DFT results

Formula; Space group; Functional; N-type doping limit below the conduction-band bottom [eV]
Tl3SbS3; R3m, no. 160; the study of doping limits (r2SCAN+rVV10, against HSE06's band edges); 0.32